Simulation summary

- rutile TiO2 with 1 In for Ti and 1 Cl for O in 8 formula units, lowest arrangement found, stress-free, space group Cm, the ideal rutile cell's axes a ≤ b: GGA-PBEsol (remark: the same calculation in r2SCAN+rVV10 missed its lab check; the cell is polar, so this may be a frozen ferroelectric's response; undoped rutile TiO2 comes out much too soft) soft phonon frequency for polarization along a 49 cm-1, soft-mode frequency ωs in the b direction 49 cm-1, soft-mode wavenumber along c 222 cm-1, fraction of the a-axis ionic permittivity due to the soft mode 0.36, soft-mode fraction of the ionic dielectric constant along b 0.29, soft-mode share of the c-axis lattice permittivity 0.14